At the ωB97M-V/SMD//B3LYP-D4 level, the transition state in the aqueous cleavage of the W-O bond of WO2(OH)-OWO2OH (a cluster model of WO3) by acid hydrolysis with H3O⁺ (6 further explicit waters, etchant at 1 mol/L, hydrolysis; at this point: W-O breaks) shows a bond order (Wiberg) of the W–O linkage to the departing fragment of 0.05, an IAO charge on the central W atom of 2.10 e and an IAO charge on the leaving O of -0.69 e.

At the ωB97M-V/SMD//B3LYP-D4 level, the first TS on the W–O cleavage pathway for F⁻ attack on the WO3 model cluster WO2(OH)-OWO2OH in aqueous solution (6 further explicit waters, etchant at 1 mol/L, a path on which the metal first binds the new group; at this point: W-F forms) shows a bond order (Wiberg) of the W–O linkage to the departing fragment of 0.88, an IAO charge on the central W atom of 2.09 e, an IAO charge on the leaving O of -0.82 e and a Wiberg bond order (WBO) of the forming tungsten–fluorine bond of 0.03.

At the ωB97M-V/SMD//B3LYP-D4 level, the first transition state in the aqueous cleavage of the W-O bond of WO2(OH)-OWO2OH (a cluster model of WO3) by Cl⁻ (3 further explicit waters, etchant at 1 mol/L, a path on which the metal first binds the new group; at this point: W-Cl forms) shows a bond order (Wiberg) of the W–O linkage to the departing fragment of 0.95.